{"formula": "BH3* + F* → BH2* + HF* step on the (110) surface of Mo", "xc": "rev-vdW-DF2", "remark": "this method missed its lab check", "activation barrier from the separately adsorbed reactants [eV]": 1.75}
{"formula": "elementary step cyclo[CCCH2CHCHCHCH2CH]* + O* -> cyclo[CCCH2CHCHCCH2CH]* + OH* on the Rh(111) surface", "xc": "r2SCAN+rVV10//rev-vdW-DF2", "remark": "the same calculation in rev-vdW-DF2 missed its lab check; the slab's lower magnetic state isn't used", "activation barrier from the separately adsorbed reactants [eV]": 1.57}
{"formula": "reaction Ru(cymene)* + O* → Ru* + cyclo[C(CH(CH3)2)CHCHC(CH3)(O)CHCH]* on Ru(10-15)", "case": "cymene: p-cymene", "xc": "RPBE//rev-vdW-DF2", "remark": "only an estimate, as no saddle converged", "activation barrier from the separately adsorbed reactants [eV]": 3.23}